DFT results

## bare Cu(111) surface, reaction Ru(tmm)(CO)3 → Ru(CO)3* + tmm* (Ru(tmm)(CO)3 = tricarbonyl(trimethylenemethane)ruthenium) at a full inhibitor layer of 1-octanethiol (bound by OctSH → C8H17S* + ½ H2; 6.1 per nm²), less one molecule per cell,, 1.48 nm² surface unit cell, gas-phase pressure of 10 Pa
transition-state theory on optB88-vdW//r2SCAN+rVV10 results
remark: not checked against measurements; from a constrained structure, not a true saddle; the final products' energy is unknown; the inhibitors move aside, over an unknown barrier; with estimated vibrations
log10 of net reaction events per site per second at 150 °C, disregarding competing reactions: -37.0
log10 of net reaction events per site per second at 250 °C, disregarding competing reactions: -30.0
log10 of net reaction events per site per second at 350 °C, disregarding competing reactions: -25.2

## bare Mo(110) surface, reaction Mo(cht)(CO)3 → Mo(cht)(CO)2* + CO* (Mo(cht)(CO)3 = tricarbonyl(cycloheptatriene)molybdenum) at a full inhibitor layer of aniline (bound by aniline → C6H6N* + ½ H2; 2.6 per nm²), less one molecule per cell,, 1.54 nm² surface unit cell, gas-phase pressure of 10 Pa
transition-state theory on r2SCAN+rVV10 results
remark: not checked against measurements; a spectator ligand has slipped on or left its metal; an unconfirmed saddle; the product can fall back, so it assumes a further step that takes 1 s; with estimated vibrations
log10 of net reaction events per site per second at 150 °C, disregarding competing reactions: -12.2
log10 of net reaction events per site per second at 250 °C, disregarding competing reactions: -9.8
log10 of net reaction events per site per second at 350 °C, disregarding competing reactions: -8.1

## amorphous MoO3 with 4.1 OH per nm² (a model of molybdenum's native oxide), reaction OH* + aniline → NHPh* + H2O, 1.46 nm² cell, gas at 10 Pa
transition-state theory on HSE06-D3(BJ)//r2SCAN+rVV10 results
remark: r2SCAN+rVV10 missed its lab check on sticking probabilities; an electron probably moves on adsorption; an upper limit; one patch of a glass that a learned potential made; the adsorbed molecule is an ion; with estimated vibrations
log10 of net reaction events per site per second at 150 °C, disregarding competing reactions: -8.2
log10 of net reaction events per site per second at 250 °C, disregarding competing reactions: -4.7
log10 of net reaction events per site per second at 350 °C, disregarding competing reactions: -3.9
log10 of net reaction events per site per second at 450 °C, disregarding competing reactions: -3.4

## amorphous Al2O3 with 7.2 OH per nm², reaction [C6H5S]* + MoCl5 → Cl* + [C6H5S]MoCl4 at a full inhibitor layer of benzenethiol (bound by PhSH + OH* → C6H5S* + H2O; 2.7 per nm²), less one molecule per cell,, 1.11 nm² cell, gas at 10 Pa
transition-state theory on rev-vdW-DF2//r2SCAN+rVV10 results
remark: not checked against measurements; an unconfirmed saddle; one patch of a glass that a learned potential made; the slab has a lower form; with estimated vibrations
log10 of net reaction events per site per second at 250 °C, disregarding competing reactions: 4.1
log10 of net reaction events per site per second at 400 °C, disregarding competing reactions: 3.5
log10 of net reaction events per site per second at 550 °C, disregarding competing reactions: 2.6

## bare Ru(0001) surface, reaction Hf(NEtMe)4 → C12H31HfN4* + H* (by C-H scission; Hf(NEtMe)4 = tetrakis(ethylmethylamido)hafnium) at a full inhibitor layer of butanethiol (bound by BuSH → C4H9S* + ½ H2; 5.7 per nm²), 1.57 nm² surface unit cell, gas-phase pressure of 10 Pa
transition-state theory on rev-vdW-DF2//r2SCAN+rVV10 results
remark: not checked against measurements; from a constrained structure, not a true saddle; the final products' energy is unknown; with estimated vibrations
log10 of net reaction events per site per second at 150 °C, disregarding competing reactions: -72.0
log10 of net reaction events per site per second at 250 °C, disregarding competing reactions: -59.6
log10 of net reaction events per site per second at 350 °C, disregarding competing reactions: -51.1

## amorphous SiO<sub>2</sub> with 4.1 OH per 100 Å² of surface, reaction O-H* + HfCp(NMe2)3 → O-Hf(C5H5)(NMe2)2* + HNMe2 (HfCp(NMe2)3 = (cyclopentadienyl)tris(dimethylamido)hafnium) at a full inhibitor layer of butyl(dimethylamino)dimethylsilane (bound by SiMe2(nBu)(NMe2) + H* → SiC6H15* + C2H7N; 2.1 per nm²), less one molecule per cell,, 1.45 nm² surface unit cell, gas-phase pressure of 10 Pa
transition-state theory on rev-vdW-DF2//r2SCAN+rVV10 results
remark: not checked against measurements; an unconfirmed saddle; one patch of a glass that a learned potential made; the slab has a lower form; with estimated vibrations
log10 of net reaction events per site per second at 150 °C, disregarding competing reactions: 4.1
log10 of net reaction events per site per second at 250 °C, disregarding competing reactions: 3.8
log10 of net reaction events per site per second at 350 °C, disregarding competing reactions: 2.9

## amorphous TiO<sub>2</sub> with 4.1 OH per 100 Å² of surface, reaction C3H9OSi* + H2O → C3H10OSi + OH* at a full inhibitor layer of (dimethylamino)trimethylsilane (bound by SiMe3(NMe2) + H* → SiC3H9* + C2H7N; 3.4 per nm²), 1.46 nm² surface unit cell, gas-phase pressure of 10 Pa
transition-state theory on r2SCAN+rVV10 results
remark: this method missed its lab check on layers' densities and losses; one patch of a glass that a learned potential made
log10 of net reaction events per site per second at 150 °C, disregarding competing reactions: -2.0
log10 of net reaction events per site per second at 250 °C, disregarding competing reactions: -1.5
log10 of net reaction events per site per second at 350 °C, disregarding competing reactions: -1.1
log10 of net reaction events per site per second at 450 °C, disregarding competing reactions: -0.8

## bare W(110), reaction [C2H3O2]* + Mo(NtBu)2(NMe2)2 → NMe2* + [C2H3O2]Mo(NtBu)2(NMe2)* (Mo(NtBu)2(NMe2)2 = bis(tert-butylimido)bis(dimethylamido)molybdenum) at a full inhibitor layer of acetic acid (bound by AcOH → C2H3O2* + ½ H2; 7.4 per nm²), 1.48 nm² cell, gas at 10 Pa
transition-state theory on rev-vdW-DF2//r2SCAN+rVV10 results
remark: not checked against measurements; from a constrained structure, not a true saddle; the final products' energy is unknown; with estimated vibrations
log10 of net reaction events per site per second at 150 °C, disregarding competing reactions: -87.3
log10 of net reaction events per site per second at 250 °C, disregarding competing reactions: -71.9
log10 of net reaction events per site per second at 350 °C, disregarding competing reactions: -61.4

## a-WO<sub>3</sub> with 4.1 OH/nm² (W native oxide model), reaction SiMe2(NMe2)2 → SiMe2(NMe2)* + NMe2* (SiMe2(NMe2)2 = bis(dimethylamino)dimethylsilane), 1.46 nm² surface unit cell, gas-phase pressure of 10 Pa
transition-state theory on optB88-vdW//r2SCAN+rVV10 results
remark: r2SCAN+rVV10 missed its lab check on sticking probabilities; one patch of a glass that a learned potential made; the product can fall back, so it assumes a further step that takes 1 s; with estimated vibrations
log10 of net reaction events per site per second at 150 °C, disregarding competing reactions: 2.7
log10 of net reaction events per site per second at 250 °C, disregarding competing reactions: -0.8
log10 of net reaction events per site per second at 350 °C, disregarding competing reactions: -3.3
log10 of net reaction events per site per second at 450 °C, disregarding competing reactions: -5.2

## β-Si3N4(0001) with 6.0 OH and 6.0 NH per nm², reaction O-H* + Ru(dmbd)(CO)3 → O-Ru(CO)3(dmbd·H)* (Ru(dmbd)(CO)3 = tricarbonyl(2,3-dimethylbutadiene)ruthenium), 1.50 nm² cell, gas at 10 Pa
transition-state theory on rev-vdW-DF2//r2SCAN+rVV10 results
remark: this method missed its lab check on sticking probabilities; the product can fall back, so it assumes a further step that takes 1 s; the saddle may be that of another motion; the slab has a lower form
log10 of net reaction events per site per second at 150 °C, disregarding competing reactions: -13.1
log10 of net reaction events per site per second at 250 °C, disregarding competing reactions: -13.5
log10 of net reaction events per site per second at 350 °C, disregarding competing reactions: -13.8
log10 of net reaction events per site per second at 450 °C, disregarding competing reactions: -13.9

## amorphous Ta2O5 with 4.7 OH per nm², reaction O-H* + Hf(NMe2)4 → O-Hf(NMe2)3* + HNMe2 (Hf(NMe2)4 = tetrakis(dimethylamido)hafnium) at a full inhibitor layer of trimethoxy(propyl)silane (bound by Si(nPr)(OMe)3 + H* → SiC5H13O2* + CH4O; 1.6 per nm²), 1.27 nm² cell, gas at 10 Pa
transition-state theory on ωB97M-V//r2SCAN+rVV10 results
remark: not checked against measurements; one patch of a glass that a learned potential made; other bonds change too; the slab has a lower form; with estimated vibrations
log10 of net reaction events per site per second at 150 °C, disregarding competing reactions: 4.1
log10 of net reaction events per site per second at 250 °C, disregarding competing reactions: 4.1
log10 of net reaction events per site per second at 350 °C, disregarding competing reactions: 4.0

## amorphous HfO<sub>2</sub> with 6.7 OH per 100 Å² of surface, reaction [C4H9S]* + HfI4 → I* + [C4H9S]HfI3 at a full inhibitor layer of butanethiol (bound by BuSH + OH* → C4H9S* + H2O; 3.3 per nm²), 1.19 nm² surface unit cell, gas-phase pressure of 10 Pa
transition-state theory on r2SCAN+rVV10 results
remark: not checked against measurements; from a constrained structure, not a true saddle; in the adsorbed product the ligand only bridges to the surface; one patch of a glass that a learned potential made; with estimated vibrations
log10 of net reaction events per site per second at 150 °C, disregarding competing reactions: 3.8
log10 of net reaction events per site per second at 250 °C, disregarding competing reactions: 3.1
log10 of net reaction events per site per second at 350 °C, disregarding competing reactions: 2.3

## disordered RuO<sub>2</sub> on Ru(0001) with an OH density of 3.8 nm⁻² (ruthenium native-oxide model), reaction HfCl4 → HfCl3* + Cl* at a full inhibitor layer of aniline (bound by aniline + OH* → C6H6N* + H2O; 3.8 per nm²), less one molecule per cell,, 1.57 nm² surface unit cell, gas-phase pressure of 10 Pa
transition-state theory on optB88-vdW//r2SCAN+rVV10 results
remark: not checked against measurements; an upper limit; its electronic state is in doubt; one patch of a glass that a learned potential made; with estimated vibrations
log10 of net reaction events per site per second at 150 °C, disregarding competing reactions: 4.2
log10 of net reaction events per site per second at 250 °C, disregarding competing reactions: 4.1
log10 of net reaction events per site per second at 350 °C, disregarding competing reactions: 4.1

## hydroxylated monoclinic ZrO2(-111), with 4.5 bridging OH per nm², reaction O-H* + butanal → O-(butanal·H)*, 1.33 nm² cell, gas at 10 Pa
transition-state theory on optB88-vdW//r2SCAN+rVV10 results
remark: r2SCAN+rVV10 missed its lab check on sticking probabilities; includes a rearrangement of the surface; the product can fall back, so it assumes a further step that takes 1 s
log10 of net reaction events per site per second at 150 °C, disregarding competing reactions: -10.0
log10 of net reaction events per site per second at 250 °C, disregarding competing reactions: -10.8
log10 of net reaction events per site per second at 350 °C, disregarding competing reactions: -11.4
log10 of net reaction events per site per second at 450 °C, disregarding competing reactions: -11.9

## bare NiAl(110), reaction [C6H6N]* + HfCl4 → Cl* + [C6H6N]HfCl3 at a full inhibitor layer of aniline (bound by aniline → C6H6N* + ½ H2; 4.3 per nm²), 0.92 nm² cell, gas at 10 Pa
transition-state theory on rev-vdW-DF2//r2SCAN+rVV10 results
remark: not checked against measurements; a lower path may exist; from a constrained structure, not a true saddle; with estimated vibrations
log10 of net reaction events per site per second at 150 °C, disregarding competing reactions: -21.3
log10 of net reaction events per site per second at 250 °C, disregarding competing reactions: -17.3
log10 of net reaction events per site per second at 350 °C, disregarding competing reactions: -14.5

## bare Pt(111), reaction Ru(C6H6)(chd) → C12H13Ru* + H* (by C-H scission; Ru(C6H6)(chd) = (benzene)(1,3-cyclohexadiene)ruthenium), 1.07 nm² cell, gas at 10 Pa
transition-state theory on rev-vdW-DF2//r2SCAN+rVV10 results
remark: this method missed its lab check on sticking probabilities; a lower, reacted state exists; its electronic state is in doubt; the saddle may be that of another motion
log10 of net reaction events per site per second at 150 °C, disregarding competing reactions: 4.2
log10 of net reaction events per site per second at 250 °C, disregarding competing reactions: 4.1
log10 of net reaction events per site per second at 350 °C, disregarding competing reactions: 4.0
log10 of net reaction events per site per second at 450 °C, disregarding competing reactions: 3.6